{"formula": "tetragonal AlZn2Au4", "sg": "I4/mmm, No. 139", "case": "+0.8% biaxial strain in the (001) plane", "xc": "r2SCAN", "(001) out-of-plane strain [%]": -1.363}
{"formula": "Fr2PdF5", "sg": "P4/mmm", "case": "+1% biaxial strain in the (001) plane", "xc": "r2SCAN", "(001) out-of-plane strain [%]": -0.343}
{"formula": "tetragonal MgBa2S2Br2", "sg": "I4/mmm, No. 139", "case": "+2.4% biaxial strain in the (001) plane", "xc": "HSE06", "(001) out-of-plane strain [%]": -1.519}
{"formula": "tetragonal CrO", "sg": "P42/mmc, No. 131", "case": "-1.6% biaxial strain in the (001) plane", "xc": "PBEsol", "(001) out-of-plane strain [%]": 1.292}
{"formula": "tetragonal ordered BaIn2.5Al1.5", "sg": "P-4m2, No. 115", "case": "+0.75% biaxial strain in the (001) plane", "xc": "r2SCAN", "(001) out-of-plane strain [%]": -0.471}
{"formula": "LaNd2SnO", "sg": "P4/mmm", "case": "-2% biaxial strain in the (001) plane", "xc": "PBEsol", "(001) out-of-plane strain [%]": 1.154}
{"formula": "γ-ZrH", "sg": "P42/mmc, No. 131", "case": "+1.6% biaxial strain in the (001) plane", "xc": "r2SCAN", "(001) out-of-plane strain [%]": -1.442}
{"formula": "tetragonal NbCrCN", "sg": "P4/mmm, No. 123", "case": "+2.4% biaxial strain in the (001) plane", "xc": "PBEsol", "(001) out-of-plane strain [%]": -0.773}
{"formula": "tetragonal Pd2Ge", "sg": "P4/nmm, No. 129", "case": "+2.4% biaxial strain in the (001) plane", "xc": "r2SCAN", "(001) out-of-plane strain [%]": -1.960}
{"formula": "T′-type Ni2La3O6", "case": "-1.2% biaxial strain in the (001) plane", "xc": "r2SCAN", "(001) out-of-plane strain [%]": 0.804}
{"formula": "alpha-NbO2", "sg": "I41/a, No. 88", "case": "-1% biaxial strain in the (001) plane", "xc": "HSE06", "(001) out-of-plane strain [%]": 0.929}
{"formula": "Ba2Au4Zn3Ga", "sg": "P-4m2", "case": "+1.5% biaxial strain in the (001) plane", "xc": "r2SCAN", "(001) out-of-plane strain [%]": -1.987}
{"formula": "tetragonal NbGe2", "sg": "I4/mmm, No. 139", "case": "+0.75% biaxial strain in the (001) plane", "xc": "r2SCAN", "(001) out-of-plane strain [%]": -0.321}
{"formula": "Ba2CoAuN", "sg": "P4/mmm", "case": "+1% biaxial strain in the (001) plane", "xc": "r2SCAN", "(001) out-of-plane strain [%]": -0.215}
{"formula": "tetragonal InPt2Y2", "sg": "P4/mbm, No. 127", "case": "+1.5% biaxial strain in the (001) plane", "xc": "r2SCAN", "(001) out-of-plane strain [%]": -1.458}
{"formula": "tetragonal Ni2CoFe5", "sg": "I4/mmm, No. 139", "case": "+1% biaxial strain in the (001) plane", "xc": "PBEsol", "(001) out-of-plane strain [%]": -1.075}
{"formula": "tetragonal Co4TiGe3", "sg": "I4/mmm, No. 139", "case": "+2.4% biaxial strain in the (001) plane", "xc": "PBEsol", "(001) out-of-plane strain [%]": -2.759}
{"formula": "tetragonal InCd2LiSe4", "sg": "I-42m, No. 121", "case": "+1.5% biaxial strain in the (001) plane", "xc": "HSE06", "(001) out-of-plane strain [%]": -1.944}
{"formula": "Np", "sg": "P4/nmm", "case": "+1.2% biaxial strain in the (001) plane", "xc": "r2SCAN", "(001) out-of-plane strain [%]": -1.043}
{"formula": "Fe4IrAl5", "sg": "P4/mmm", "case": "-1.6% biaxial strain in the (001) plane", "xc": "PBEsol", "(001) out-of-plane strain [%]": 1.579}
{"formula": "tetragonal Cr4BC", "sg": "I422, No. 97", "case": "-0.8% biaxial strain in the (001) plane", "xc": "r2SCAN", "(001) out-of-plane strain [%]": 0.747}
{"formula": "MoPd8", "sg": "I4/mmm", "case": "-1.5% biaxial strain in the (001) plane", "xc": "r2SCAN", "(001) out-of-plane strain [%]": 1.992}
{"formula": "PdN2F14", "sg": "I4/m", "case": "+1.5% biaxial strain in the (001) plane", "xc": "HSE06+D3", "(001) out-of-plane strain [%]": -2.077}
{"formula": "Nb5V2", "sg": "I4/mmm", "case": "-2.4% biaxial strain in the (001) plane", "xc": "r2SCAN", "(001) out-of-plane strain [%]": 2.616}